DFT results

Mg at the Rh(111)/α-quartz SiO2(0001) coincidence interface with O-terminated SiO2, one solute atom per 0.81 nm², with SiO2 strained -1.5% and -1.5% to fit a 13:4 surface-cell match at 13.9° rotation
functional: PBEsol
remark: not checked against measurements; an idealized interface, with no sites tried inside the SiO2; a lower, rearranged form isn't counted
E_seg at the most favorable segregation site, relative to a substitutional site in bulk Rh (negative if bound): -2.45 eV

O-doped Ge (Fd-3m, 6.8×10²⁰ cm⁻³, 1.56 at.% substitutional O), periodic array of neutral dopants, at the undoped r2SCAN lattice, site symmetry mm2, no spin-orbit coupling, conduction band edge taken at L
functional: r2SCAN
remark: not checked against measurements; another form is close in energy, and other methods may prefer it; its carriers are neither clearly free nor bound; the valence band edge is ill-defined
shift of the lowest VBM sublevel (doped − undoped): -0.322 eV
spectral weight carried by the lowest component of the split valence band maximum: 13 %
doping shift ΔE_v of the second-lowest-energy component of the split VB edge: -0.162 eV
spectral weight of the second-lowest sublevel of the split valence band edge: 29 %
ΔE_VB of the third-lowest split valence band edge level on doping: -0.054 eV
spectral weight of the third-lowest level of the split top of the valence band: 25 %

HfZrO4 (Pc), Sc on Hf's site next to Y on Zr's site, polar orthorhombic phase, Hf and Zr in alternate (001) planes, charge -1, spin 1/2, about C1 symmetry
functional: PBEsol on HSE06 geometries
remark: this charge is never the stable one
sum of Hf atomic spin populations: -0.01 electrons
sum of O atomic spin populations: 1.03 electrons
sum of Sc atomic spin populations: -0.01 electrons
sum of Y atomic spin populations: 0.00 electrons
sum of Zr atomic spin populations: -0.01 electrons

hexagonal La2O3 (P-3m1), Sr on La's site next to Y on La's site, charge 0, spin 1/2, about C1 symmetry, nucleus: Sr with 7 O at 2.42 to 2.88 Å, part of the defect, 2.72 Å from the atom with the most spin
functional: PBEsol on HSE06 geometries
remark: a lower, rearranged state exists; the isotropic part lacks core polarization
⁸⁷Sr Fermi contact constant a: 4.46 MHz
b(⁸⁷Sr) (hyperfine convention A∥ = a + 2b): 0.26 MHz